Simulation summary

- Mg2Si (Fm-3m): r2SCAN meta-GGA relative energy of the rutile form 224 meV per atom
- LiNbO3-type O3SnZn: derived from AFQMC on cohesion (with the RPA's size correction) correlation contribution to the cohesive energy 1.96 eV per atom
- tetragonal CaF6Mn2 (P42/mnm): r2SCAN+U bulk modulus 86 GPa
- AuGa (Pnma), (011) surface: DFT (PBEsol) work function 4.38 eV
- Cu4MnS4 (I-42m): r2SCAN meta-GGA shear modulus 33 GPa, Young's modulus 88 GPa
- defect chalcopyrite Ga2MnSe4: derived from the RPA on the spins' coupling (on r2SCAN+U's orbitals) (remark: too small to rank the orders) lead of the best antiparallel order over parallel spins by the RPA 0.1 meV per magnetic atom
- Mn5FeCo6 (Cmmm): r2SCAN+DMFT at 600 K with a fixed double counting magnetic ions' share of the states at the poorer edge of the gap by DMFT, taken as 0 if there is no gap or a wide band sets it 0.00 %, mean lasting moment of the Mn atoms by DMFT 3.13 μB
- orthorhombic B4Mn2Ti(112) (Immm): r2SCAN meta-GGA surface energy 2.70 J/m2